With DD-RSH-CAM, we obtain for a substitutional germanium impurity at the arsenic site (Ge$_{As}$) in Al$_8$SbAs$_7$ [F-43m, #216] (ordered alloy, 24g, Al×4 at 2.47 Å on average) a d$_{min}$(Ge–Al), q = 0 of 2.46 Å, a Ge off-site displacement, q = 0 of 0.09 Å, a d$_{min}$(Ge–Al), q = -1 of 2.43 Å and a Ge off-site displacement, q = -1 of 0.02 Å.